DFT results

| Compound | System | Method | Remark | F binding energy relative to interstitial F 4.0 Å into a-HfO₂, positive if bound, E_F at the VBM of a-InGa₃Zn₂O₈ [eV] |
|---|---|---|---|---|
| oxygen vacancy with incorporated fluorine near the interface between amorphous HfO₂ and the amorphous InGa₃Zn₂O₈ beneath it | 5.8 Å into the amorphous HfO2 from interface 1 | r2SCAN | one site in one model; a lower structure may be missing; not checked against measurements | 1.33 |